Simulation summary

Formula, System, Functional, Remark, Result
aqueous half-reaction [Co(H2O)6]³⁺ + e⁻ ⇌ [Co(H2O)6]²⁺, -, r2SCAN-D4/SMD//B3LYP-D4 with no outer waters and a literature proton hydration energy, the same calculation in ωB97M-V/SMD missed its lab check; the method's mean absolute error on like measurements is 0.26 V, E°_red (vs. SHE) 2.07 V
amorphous InGaZnO_x (In/Ga/Zn molar ratio 2/1/2), "91 O atoms, quenched, defect-free, sample ID 3", HSE06 on r2SCAN geometries, such values missed their lab check; a learned potential made the glass, mean absolute C_Q(¹⁷O) (all sites) 3.26 MHz; average magnitude of C_Q(¹⁷O) for the 28 O atoms bonded to 3 metals 4.68 MHz; average magnitude of C_Q(¹⁷O) for the 62 O atoms bonded to 4 metals 2.63 MHz
"β-Si₃N₄(0001) (NH₂: 6.0 nm⁻², NH: 6.0 nm⁻²)", "band of the rock of NH2 bonded to Si (one mode per cell) at the reacting site before the step N-HfCl3* + NH3 → N-HfCl2(NH2)* + HCl (earlier: HfCl4 binds at N-H and loses Cl as HCl), 1.5 nm² per periodic cell", r2SCAN+rVV10, "not checked against measurements; less sure, as it couples to atoms that were held", per-cell infrared absorption intensity for light polarized normal to the surface 13 km/mol
(111)-oriented silicon in which every top surface atom carries one H atom, "etch step (*Si)GeH2Cl → *SiH + GeHCl(g) (GeHCl leaving), A_cell = 1.15 nm²", r2SCAN+rVV10, the saddle covers only part of the step, "out-of-plane dipole change per cell at the transition state (relative to the surface before reaction, positive outwards) -0.06 e Å; Hirshfeld charge at the saddle point on the Si atom taking part in the reaction 0.05 e; Hirshfeld charge at the saddle point on the Ge atom taking part in the reaction 0.17 e; Hirshfeld charge at the saddle point on the H atom taking part in the reaction -0.06 e"